{"compound": "CF3C(O)CO adsorbed on Ir(100)", "method": "rev-vdW-DF2", "shortest bond from adsorbate C to surface Ir [Å]": 2.03, "shortest bond from adsorbate O to surface Ir [Å]": 2.09, "longest O-C bond length within the adsorbate [Å]": 1.42, "longest C-C bond length within the adsorbate [Å]": 1.54, "C-F bond length within the adsorbate [Å]": 1.35}